First-principles data

At the HSE06@PBE level, tetragonal ordered W₀.₅Mo₀.₅O₃ [P4mm, #99] shows a calculated band gap of 1.8 eV.